Simulation summary

crystal  space group  theory  result
Os3TaZr3Si2(11-21) slab  P-62m  DFT (r2SCAN)  surface energy σ 2.40 J/m^2
BiPb3Ni3FeTi4  R3m  DFT (r2SCAN)  calculated VBM–CBM gap 0.00 eV
ZnGeF4  R-3m  DFT (r2SCAN)  atomic volume 13.4 Å³ per atom
IrCo2Mn  P4/mmm  DFT (r2SCAN)  max. atomic moment 3.46 μ_B; saturation magnetisation μ_0M_s 1.00 T; magnitude of the spin polarisation of the Fermi-level density of states 42 %; E(lowest non-FM order) − E(FM) -81 meV per magnetic atom